Simulation summary

## the reaction Hf(MeCp)N* + H* → HfN* + MeCpH* on Hf/N-terminated HfN(100), MeCpH: 1-methylcyclopentadiene
RPBE//rev-vdW-DF2 results
remark: this method puts whole depositions too far uphill
surface reaction energy ΔE, each adsorbate in its own cell: 1.45 eV

## wet-etch step in which HF and H3O⁺ in water jointly break the Ge-Si bond of the SiGe cluster model Ge(SiH3)2(OH)-SiH3, 3 further explicit waters, etchant at 1 mol/L, its parts already together, direct path with no adduct
ωB97M-V/C-PCM//B3LYP-D4 results
remark: this method missed its lab check; the change with temperature is unreliable; ωB97M-V's barriers for Ge and SiGe are far above those from measured etch rates
per-bond log10 TST rate (rate in s⁻¹) for 1 M preassociated etchant at T = 80 °C: -13.9

## thermal ALD of Co on Co(0001) from CoCp(CO)2, then chd, doses: 10 Pa for 2 s then 100 Pa for 10 s, with 5 s purges, chd: 1,3-cyclohexadiene
a mean-field microkinetic model on RPBE//rev-vdW-DF2 (worse than guessing on published processes) results
remark: this model missed its lab check; the model has no sink for the precursor's carbon, so any that stays limits growth; saturation is unsure, as dense layers rebuild the surface; no growth of Co, with solid C favoured; that may be false, as this functional puts deposition too far uphill
net Co GPC at 100 °C: 0.0097 atoms/nm²
net Co GPC at 200 °C: 0.0099 atoms/nm²
net Co GPC at 300 °C: 0.00 atoms/nm²
net Co GPC at 400 °C: 0.026 atoms/nm²

## Ga-Zn-O in the amorphous phase (Ga:Zn at. ratio 1:5), O atom (bonded to 4 Zn; 3.83 Å from the defect) at an O vacancy holding two H (charge +2; as one H on metal and a hydroxyl; the missing O was bonded to 1 Ga and 3 Zn; nearest metals Ga at 1.8 Å, Zn at 1.9 Å, Zn at 2.5 Å, Ga at 3.2 Å and Zn at 3.2 Å)
DFT-r2SCAN results
remark: such values missed their lab check; a learned potential made the glass
oxygen-17 quadrupolar coupling C_Q: 1.85 MHz
quadrupolar asymmetry parameter ηQ: 0.58